MACE-MPA-0 (machine-learned potential) predicts that hexagonal V2Fe3Si (vanadium iron silicide) [#194] has a formation energy of -0.34 eV/atom.
PET-OMAD-S (machine-learned potential) gives rhombohedral Zr8Ga4B3C [#166] a formation energy of -0.58 eV/atom.